Computed values

Formula; Symmetry; Method; Average distance d_avg from Fe to the 8 nearest atoms [Å]
MnFe4Co6Ge; Imm2, no. 44; r²SCAN; 2.462